{"compound": "NiF3", "space_group": "R-3", "system": "(11-20) surface, 7.2 Å film", "method": "vdW-DF", "maximum site-projected spin moment [μ_B]": 0.842}
{"compound": "CaF6InV", "space_group": "P312", "system": "neutral interstitial lithium (Li_i), 27-site supercell", "method": "DFT-PBEsol", "maximum site-projected spin moment [μ_B]": 1.873}
{"compound": "Np2Se5", "space_group": "P42/nmc", "method": "HISS", "maximum site-projected spin moment [μ_B]": 2.996}
{"compound": "FeSb2F8", "space_group": "C2/m", "method": "DFT (r2SCAN)", "maximum site-projected spin moment [μ_B]": 3.584}